Computed values

a-InZnO (In:Zn = 1:3), Zn atom (with a share of the trapped electrons; neighbours O at 1.97, 2.00 and 2.09 Å; nearest metal Zn at 2.57 Å; 1.78 Å from the defect) at an O vacancy (charge 0; the missing O was bonded to 1 In and 3 Zn; nearest metals Zn at 1.6 Å, Zn at 1.8 Å, Zn at 1.8 Å, In at 2.6 Å and Zn at 3.1 Å) | r2SCAN (remark: such values missed their lab check; a learned potential made the glass) | ⁶⁷Zn quadrupolar coupling constant C_Q 12.7 MHz | asymmetry parameter η of the electric field gradient tensor 0.43
a-Al2O3-coated a-In3GaZn2O8, added F atom (bonded to 1 Al at 1.80 Å and 1 In at 2.12 Å with an angle of 128°; 0.8 Å into the amorphous In3GaZn2O8 from the interface) at an O vacancy with added 2 F (charge 0; 0.7 Å into the amorphous In3GaZn2O8 from the interface) in a stack | HSE06 (remark: one small model of the interface) | net charge on F from ground-state IAO population analysis -0.52 e
O diffusion along the Σ7 (321)[-111] symmetric tilt grain boundary in bcc Mo | PBEsol (remark: the same calculation in r2SCAN missed its lab check; the path in the bulk is nearly flat, and its top is unsure) | change in diffusion activation energy from bulk to boundary (direction of lowest activation energy) 0.41 eV | Qgb − Qv + E_seg (minimum over directions, E_seg < 0 for segregation) -1.95 eV
Ni2Si (dinickel silicide) (Pnma, No. 62), He at a vacancy trap on the Ni sublattice, lowest-energy Ni site, He coordinated by 5 Si and 8 Ni | r2SCAN | lowest of the three local vibrational mode energies of He (host atoms fixed) 65 meV | He vibrational energy ħω (middle of three modes, frozen host lattice) 71 meV | ħω_max of the three He modes (fixed host) 78 meV
ordered Hf0.5Zr0.5O2 (Pc, No. 7), N atom occupying an O lattice site complexed with a Ta atom occupying a Hf lattice site, ferroelectric orthorhombic phase with alternating (001) planes of Hf and Zr, q = -2, at the O site neighboring 2 Hf at 2.13–2.25 Å and 2 Zr at 2.13–2.26 Å | r2SCAN | mean Bader charge on 2 O atoms at 2.2 Å from the defect centre -1.33 e | Bader charge of one Hf atom 2.6 Å from the defect center 2.59 e | Bader charge of one Zr atom 2.6 Å from the defect center 2.63 e | mean Bader charge on 3 O atoms at 2.7 Å from the defect centre -1.31 e | Bader charge of one Zr atom 2.8 Å from the defect center 2.63 e | Bader charge of one O atom 3.0 Å from the defect center -1.31 e
amorphous Ga2O3, Ga atom (bonded to 4 O; 3.59 Å from the defect) at an O vacancy with one H 2.5 Å away (charge -1; as H on metal; the missing O was bonded to 3 Ga; the metals nearest to the vacant site are Ga at 1.1 Å, Ga at 1.6 Å, Ga at 2.5 Å, Ga at 3.1 Å and Ga at 3.4 Å) | r2SCAN (remark: not checked against measurements; a learned potential made the glass; metals trap two of the electrons; without the cell's charged background, about 0.2 eV higher per unit of positive charge; with the core hole its sign may differ) | Ga 1s XPS binding energy shift (initial-state approximation) referenced to the mean of all Ga sites in the defect-free film 0.46 eV | initial-state gallium 1s core-electron binding energy minus that of the same atom without the defect 0.15 eV
bare β-Si3N4(0001), Al atom (bonded to 3 N of the surface) of reacted AlMe2(OiPr) (split into Al (on N), 2 × CH3 (on Si) and C3H7O (on Si)), coverage 0.67 per nm² | r2SCAN ΔSCF on r2SCAN+rVV10 geometries (remark: not checked against measurements; the surface is metastable, as it has a lower form; other products may be lower) | Al 2p3/2 BE shift from Al coordinated to O and 2 C in dimethylaluminum isopropoxide (DMAI) vapor 0.96 eV | initial-state part of the Al 2p3/2 shift (relative to Al bonded to O and 2 C in gaseous AlMe2(OiPr)) 2.66 eV | final-state part of the Al 2p3/2 core-level shift relative to Al bonded to O and 2 C in gas-phase AlMe2(OiPr) -1.70 eV
gas-phase dissociation CrO2(OH)(OtBu) → CrO(OH)(OtBu) + O | ωB97M-V//ωB97X-D3(BJ) (remark: not checked against measurements; the double hybrid and the other functionals disagree) | energy required to break the bond at T = 0 K 3.93 eV
Ti(NH2)2Cl2···NH3 precursor complex on the gas-phase protolysis pathway to Ti(NH2)3Cl + HCl, singlet state | ωB97X-D3(BJ) | H–Cl distance (bond formed in the reaction) 3.01 Å | MBO(H–Cl) for the bond formed during the reaction 0.00
monoclinic hafnium oxide, Br atom occupying an O lattice site, charge +2, spin 1/2, on the O site with 3 Hf at a mean 2.08 Å, about C1 symmetry, nucleus: Hf with 7 O at 2.04 to 2.30 Å, 2.12 Å from the atom with the most spin | r2SCAN on HSE06 geometries (remark: this charge is never the stable one; the isotropic part lacks core polarization) | ¹⁷⁷Hf Fermi contact hyperfine interaction -14.8 MHz | axial part (A∥ − A_iso)/2 of the ¹⁷⁷Hf hyperfine tensor -0.55 MHz
a-InGaO (In:Ga = 1:5), O atom (bonded to 2 In and 1 Ga at 1.84 to 2.06 Å), pristine structure from quench run 4 | HSE06 on r2SCAN geometries (remark: such values missed their lab check; a learned potential made the glass) | ¹⁷O NMR quadrupolar coupling parameter C_Q 5.34 MHz
neutral aqueous hydrolysis of Si(OSiH3)2(OH)–OH (a cluster mimicking SiO2) at the Si–O bond, microsolvated by 3 additional waters, in pure water, associative channel | PBE0-D3(BJ)/SMD//B3LYP-D4 (remark: this method missed its lab check; in ωB97M-V/SMD it lies below a neighboring minimum, so is no barrier from that side) | G(TS2, 2 H transfers) − G(separated reactants) at 25 °C 80.7 kJ mol⁻¹ | G_rel of the 3rd TS (H transfer, T = 25 °C, zero at separated reactants) 74.4 kJ mol⁻¹ | Gibbs free energy change at 25 °C on going from the separated reactants to transition state 4 (breaking of the Si-O bond) 54.0 kJ mol⁻¹
4H-SiC (P63mc), Al on Si's site next to Mg on Si's site, in its lowest form at each charge | HSE06 (remark: the spin is unsure; not checked against measurements) | change in defect formation energy at -1.5% volumetric strain under hydrostatic deformation, charge state -1, Fermi level at the VBM 246 meV | change in defect formation energy at +1.5% volumetric strain under hydrostatic deformation, charge state -1, Fermi level at the VBM -245 meV | strain-induced shift in formation energy under -2% in-plane biaxial strain on (001), q = -1, EF = E_VBM 565 meV | strain-induced shift in formation energy under +2% in-plane biaxial strain on (001), q = -1, EF = E_VBM -772 meV | strain-induced shift in formation energy for the lowest-energy defect orientation, uniaxial stress along [100], -1% strain, q = -1, EF = E_VBM 36 meV | strain-induced shift in formation energy for the lowest-energy defect orientation, uniaxial stress along [100], +1% strain, q = -1, EF = E_VBM -205 meV
Rh (Fm-3m), in compression along [110], other stresses relaxed | PBEsol (remark: past the first instability in r2SCAN) | true compressive stress at 12% compression 92.1 GPa | true compressive stress at 14% compression 109.8 GPa | true compressive stress at 16% compression 124.8 GPa | true compressive stress at 18% compression 138.9 GPa | true compressive stress at 19% compression 134.8 GPa | true compressive stress at 20% compression 142.8 GPa
T-phase (P4mm) PbZr0.5Ti0.5O3 (001) layer between two grounded V (001) contacts, 16 cation planes thick, ending in (Zr,Ti)O2 below and PbO above, ordered alloy, bcc V strained to fit the film, single domain, at the top electrode | RPBE on r2SCAN+rVV10 geometries (remark: the same calculation in r2SCAN+rVV10 missed its lab check; the electrode is strained by up to 5.3%; a band edge is near the Fermi level in r2SCAN+rVV10, so carriers may spill into the film; an interface reacted; carriers spilled into the film in r2SCAN+rVV10, so barriers and fields reflect a pinned band edge, not the interface; includes any change in the interface's bonding) | change in electron Schottky barrier height on polarization reversal (P away from minus toward the electrode) 0.56 eV
interstitial H near the interface of Al2O3 on cation-terminated In0.5Ga0.5As(001), 4.4 Å into the amorphous Al2O3 from interface 1, the upper cation-terminated (001) face of In0.5Ga0.5As against Al2O3, bonded to 1 O at charge +1, bonded to 1 Al at charge -1, Fermi level at the VBM of In0.5Ga0.5As, against H2 molecules | r2SCAN (remark: one site in one model; not converged with the cell's size; its depth differs with its charge; not checked against measurements) | ΔEf, charge state +1 -1.12 eV
an extra Ca atom in hydrogenated amorphous silicon carbonitride (SiCN:H) with 21% H, charge 0, mean over cells | PBEsol on r2SCAN geometries (remark: not checked against measurements; the glass is a bond-switching model; the guest binds to a flaw of the glass in some cells; may be too low, as a lower state was found) | ΔE‡ for 10 Å migration from the lowest-energy site 2.78 eV
reaction N2H4* → 2 NH2* on Ru(10-15) precovered with 1.2 dmbd per nm², 1.69 nm² cell, dmbd: 2,3-dimethylbutadiene | optB88-vdW//rev-vdW-DF2 (remark: the same calculation in rev-vdW-DF2 missed its lab check on clean surfaces' barriers) | reaction barrier measured from the adsorbed reactant 0.38 eV | Ea,rev (from separately adsorbed products) 2.97 eV
ZrN(100) surface carrying 4.8 adsorbed chlorine atoms per nm², with no adsorbates beforehand, reaction Cl(g) → Cl(surface), periodic surface cell, 0.84 nm² in area | RPBE//r2SCAN+rVV10 (remark: not checked against measurements) | average reaction energy from zero to this coverage -3.95 eV
metal-ferroelectric-metal stack of (111)-oriented Pca2_1 Hf0.5Zr0.5O2 and Pt(111) electrodes at zero bias, 6 cation planes thick, ordered alloy, fcc Pt strained to fit the film, abrupt single-domain model, polarization counted from cubic fluorite, with Ta in place of all the outermost cations and 1/2 O added for each outermost cation at its top interface, polarized toward the top interface | PBEsol on r2SCAN+rVV10 geometries (remark: the same calculation in HSE06 missed its lab check; an electrode reconstructed) | EC − EF at the interface that the polarisation points away from 1.98 eV | conduction-band offset from the electrode Fermi level (P toward the interface) 1.77 eV | Schottky barrier for holes ΦBp (P away from the contact) 2.03 eV | hole barrier height for polarization directed toward the interface 2.25 eV
alpha-quartz silica (P3221, No. 154), As atom occupying a Si lattice site complexed with a Ga atom occupying a Si lattice site, lowest-energy configuration for each charge state | r2SCAN (remark: not checked against measurements) | defect relaxation volume for q = 0 5.6 Å³ | dE_f/dε for biaxial strain in the (001) plane, tension positive, q = 0 -17 meV/% | minimum ∂E_form/∂ε over orientations, uniaxial tension along [100] with lateral relaxation, charge state 0 -22 meV/% | dE_f/dε for uniaxial stress ∥ [100] (ε > 0 in tension, q = 0, max. over orientations) 14 meV/%
aqueous cleavage of the Si-Sb bond of Si(OH)3-SbH2 (a cluster model of antimony-doped silicon) by HF, 3 additional explicit water molecules, 1 M etchant, associative mechanism | r2SCAN-D4/SMD//B3LYP-D4 (remark: this method missed its lab check) | Δ‡G at 25 °C (greatest increase from the reactants or any preceding local minimum) 46.5 kJ mol⁻¹ | log10 of the pseudo-first-order Eyring rate constant per bond in s⁻¹ at 25 °C and 1 mol/L etchant 4.6
Be and Si co-doped wurtzite AlN (25% and 25% of cation sites, respectively), zero stress, single Al24Be12Si12N48 SQS, lowest-energy unconstrained switching path found, 48 f.u. reversed | HSE06 on r2SCAN+rVV10 geometries | calculated band-gap energy (at the transition state) 4.9 eV
B–O bond cleavage in B(OH)2-OSi(OH)3 (a borosilicate glass cluster model) by H3PO4 in aqueous solution, associative path, 1 extra explicit water, 1 M etchant | PBE0-D3(BJ)/SMD//B3LYP-D4 (remark: this method missed its lab check) | Δ‡G at 25 °C (greatest increase from the reactants or any preceding local minimum) 43.8 kJ mol⁻¹ | log10 of the pseudo-first-order Eyring rate constant per bond in s⁻¹ at 25 °C and 1 mol/L etchant 5.1